First-principles data

Formula	Space group	Theory	Mean distance from the W site to its 8 nearest neighbours [Å]
Hf2W	C2/m	GGA-PBEsol	2.842
Nb10W	C2/m	r²SCAN	2.818